CaHf15C8N8 in Pm
functional: DFT (LDA)
cell volume per atom: 11.7 Å3/atom

cesium nickel nitride CsNi12N4 in P4/mmm
functional: DFT-r2SCAN
cell volume per atom: 15.0 Å3/atom

Rh5Bi8 in P-1
functional: r2SCAN+rVV10
cell volume per atom: 23.9 Å3/atom

intermetallic Pt4Cu3 in R-3m
functional: DFT-r2SCAN
cell volume per atom: 13.9 Å3/atom

Hf2B3Bi in P-3m1
functional: DFT-r2SCAN
cell volume per atom: 14.4 Å3/atom

Li2Sr3(O2)4 in C2/m
functional: DFT-HSE06
cell volume per atom: 12.6 Å3/atom

silver telluride Ag10Te in Cmcm
functional: r2SCAN+rVV10
cell volume per atom: 18.2 Å3/atom

B4AsP3 in Pmn21
functional: r2SCAN+rVV10
cell volume per atom: 12.1 Å3/atom

MgHf12N6S12 in P-31m
functional: DFT-r2SCAN
cell volume per atom: 17.0 Å3/atom

Li3Sc2Ir3 in P4/mmm
functional: DFT-r2SCAN
cell volume per atom: 15.3 Å3/atom

Ga2SbP in I-42d
functional: DFT-r2SCAN
cell volume per atom: 24.1 Å3/atom

A-site-ordered perovskite GdCu3Mn4O12
functional: DFT-r2SCAN
cell volume per atom: 9.5 Å3/atom

lithium iron oxide LiFeO2 in Cmc21
functional: DFT-HSE06
cell volume per atom: 9.2 Å3/atom

K2Ni3O7 in P-1
functional: DFT-PBEsol
cell volume per atom: 12.3 Å3/atom

Ba3SiO in C2/c
functional: r2SCAN+rVV10
cell volume per atom: 36.4 Å3/atom

LuZnBe(PO4)F4 in Pmma
functional: DFT-r2SCAN
cell volume per atom: 10.8 Å3/atom

tin niobium oxide Sn2Nb2O7 in Fd-3m
functional: r2SCAN+rVV10
cell volume per atom: 13.5 Å3/atom

La4O5Te in P-3m1
functional: DFT-r2SCAN
cell volume per atom: 19.3 Å3/atom

YScZr4V6N6 in Pmm2
functional: DFT-r2SCAN
cell volume per atom: 13.1 Å3/atom

intermetallic MnGa2 in P-1
functional: DFT-r2SCAN
cell volume per atom: 15.1 Å3/atom

sodium iridium nitride Na2IrN in P3112
functional: DFT-r2SCAN
cell volume per atom: 17.6 Å3/atom

cesium vanadium tin antimonide CsV6Sn2Sb4 in C2/m
functional: r2SCAN+rVV10
cell volume per atom: 23.6 Å3/atom

calcium nickel indium nitride CaNi6InN2 in Fm-3m
functional: DFT-r2SCAN
cell volume per atom: 11.6 Å3/atom

scandium vanadium oxide ScV7O19 in R-3
functional: DFT-r2SCAN
cell volume per atom: 21.6 Å3/atom